Calculated properties

At the PBEsol ΔSCF on r2SCAN+rVV10 geometries level, a C atom (in C14H16Ru; bonded to H, 2 C and Ru; one of 5 alike) of reacted Ru(EtCp)2 (split into C14H16Ru (on Ru) and 2 × H (on Ru)) on bare Ru(0001) slab (0.99 nm⁻² coverage) (remark: its lab check passed, but had no case like this; other products may be lower) shows a core-level C 1s binding energy (from the Fermi level, calibrated to one measured line) of 284.41 eV.

At the r²SCAN level, a Ga atom (bonded to 5 O; 3.51 Å from the defect) at an O vacancy (charge 0; the missing O was bonded to 1 In, 1 Ga and 2 Zn; nearest metals Zn at 2.1 Å, Ga at 2.2 Å, In at 2.3 Å, Zn at 2.4 Å and Zn at 3.0 Å) in low-density a-InGaZnO4 (ρ = 4.75 g/cm³) (remark: such values missed their lab check; a learned potential made the glass) shows a quadrupole coupling C_Q of ⁷¹Ga of 16.8 MHz and a field-gradient asymmetry η of 0.12.

At the rev-vdW-DF2 level, C–H bond cleavage of C5H6* to C5H5* and H* over Si-terminated Mo3Si(110) (remark: this method missed its lab check) shows an activation barrier from the adsorbed reactant of 0.79 eV and an energy of the transition state relative to the gas-phase reactant of -0.53 eV.

At the PBEsol ΔSCF on r2SCAN+rVV10 geometries level, a Cl atom (bonded to 3 Y of the surface) of reacted MoO2Cl2 (split into ClMoO2 (on O and Y) and Cl (on Y)) on bare (111) surface of cubic bixbyite Y2O3 (0.52 nm⁻² coverage) (remark: its lab check passed, but had no case like this; other products may be lower) shows a core-level Cl 2p3/2 binding energy (from the vacuum level of the adsorbate-free surface, calibrated to one measured line) of 203.23 eV.

At the PBEsol ΔSCF on HSE06 geometries level, an N atom (bonded to 3 Si at 1.74 to 1.79 Å; 2.7 Å into the amorphous Si3N4 from the interface) in a stack of structural model 2 of the SiO2 film on Si3N4 (remark: atoms' shifts narrowly missed their lab check; one small model of the interface) shows a core-level N 1s binding-energy shift (relative to the mean line inside the amorphous Si3N4) of 0.20 eV, an initial-state part of the N 1s shift (relative to the mean line inside the amorphous Si3N4) of 0.18 eV and a final-state (screening) part of the N 1s shift (relative to the mean line inside the amorphous Si3N4) of 0.02 eV.

At the r2SCAN+rVV10 level, orthorhombic (oIII, Pca2_1) ZrO2 with 4.69% of its oxygen sites left vacant without charge compensation (zero stress, Zr32O61 supercell, homogeneous switching via Pbcm with O atoms crossing the cation planes) (remark: not checked against measurements) shows a switching barrier of 98.3 meV per formula unit, an energy of the reversed state relative to the start, with the dopants left in place of 2.0 meV per formula unit and a spontaneous polarization (half the charge switched along c) of 63.3 μC/cm².

According to scalar-relativistic r2SCAN, an isolated pair of neutral Br and Te atoms (lowest electronic state found, the interaction energy over the bare nuclei's repulsion) (remark: not checked against measurements) has a screening function (2.2 Å apart) of -0.000155 and a screening function (2.4 Å apart) of -0.000230.

According to GGA-PBEsol, SrTiO3 (perovskite, 8 f.u. cell, 2 Ba in place of Sr) (single quasirandom supercell with Cm symmetry at zero stress) (remark: not checked against measurements) has a lowest zone-center optical phonon (40-atom cell, no LO-TO splitting) of 46 cm-1 and a highest zone-center optical phonon (40-atom cell, no LO-TO splitting) of 816 cm-1.

At the PBEsol ΔSCF on r2SCAN+rVV10 geometries level, a C atom (bonded to 2 C and N) of intact adsorbed aniline on Mo(110)-(2×1)-O (θ = 1/2, 3-fold hollow sites) (0.89 nm⁻² coverage) (remark: not checked against measurements) shows a core-level C 1s binding-energy shift (relative to C bonded to N and 2 C in gaseous aniline, after adding the adsorbate-free surface's work function) of -0.64 eV.

According to B2GP-PLYP-D3(BJ)//ωB97X-D3(BJ), the dissociative attachment process e + SiS2 → S⁻ + SiS in the gas phase (remark: not checked against measurements) has a thermochemical threshold energy at 0 K of 1.41 eV.

According to PBEsol ΔSCF on r2SCAN+rVV10 geometries, a Cl atom (bonded to Si, and to Ir of the surface; one of 3 alike) of intact adsorbed SiCl4 on bare Ir(111) slab (0.98 nm⁻² coverage) (remark: its lab check passed, but had no case like this; at best metastable, as a reacted form is lower) has a core-level Cl 2p3/2 binding energy (from the Fermi level, calibrated to one measured line) of 198.40 eV.

At the PBEsol ΔSCF on r2SCAN+rVV10 geometries level, a surface Ru atom (bonded to H, 6 Al and 4 Ru; level with the adsorbate-free surface's top heavy atom; one of 2 alike) beside reacted HF (split into F (on Al and Ru) and H (on Ru)) on clean (110)-oriented RuAl surface (1.00 nm⁻² coverage) (remark: its lab check passed, but had no case like this; its calibration, in a metal, may not carry over; other products may be lower) shows a core-level Ru 3d5/2 binding energy (from the Fermi level, calibrated to one measured line) of 278.63 eV.